1. NaSn2(PO4)3 (R-3c), Al on Sn's site: HSE06 (remark: further charges may be stable) acceptor ionization energy (-1/0) 0.75 eV, trap depth E$_{c}$ − E$_{t}$ (-1/0) 4.61 eV
2. monoclinic GaInO$_{4}$Zn (P2/m), vacancy–aluminum defect pair (VGa–AlZn), an ordered alloy: HSE06 (remark: Al_Zn–v_Ga(-2) can rearrange into a lower defect; Al_Zn–v_Ga can rearrange into a lower defect; v_Ga can rearrange into a lower defect) E$_{bind}$ (Al$_{Zn}^{•}$ + V$_{Ga}$′′′ → (Al$_{Zn}$-V$_{Ga}$)′′, positive = bound) 1.41 eV
3. zinc-blende SeZn, nitrogen–indium defect pair (NSe–InZn): HSE06 E$_{bind}$ (In$_{Zn}^{•}$ + N$_{Se}$′ → (In$_{Zn}$-N$_{Se}$)$^{×}$, positive = bound) 0.67 eV
4. FeCoAl2 (I4/mmm), (101) surface, ending in half a plane of Fe over Al: r2SCAN surface energy γ 2.33 J/m²